Crystal	Space group	Case	Theory	Softest optical mode frequency at q = 0 (negative if unstable) [cm⁻¹]
HfSnSe4	P2/m	-	rVV10	33.04
AgBi3S6	P-1	+0.8% uniaxial strain along [010]	PET-OMat-S (machine-learned potential)	29.15
kotulskite (palladium monotelluride)	-	-0.5% biaxial strain in the (0001) plane	GGA-PBEsol	80.46
trigonal barium disilicide	-	-2.4% uniaxial strain along [0001]	r²SCAN	144.5
La2YMg	Pmmm	-	GGA-PBEsol	61.37
PtAu5	Cmmm	-2.4% biaxial strain in the (100) plane	SevenNet-l3i5 (machine-learned potential)	46.03
In2Ga2PSb3	Cm	at 3 GPa	r²SCAN	36.61
TiAg5	P4/mmm	-	MACE-MPA-0 (machine-learned potential)	51.79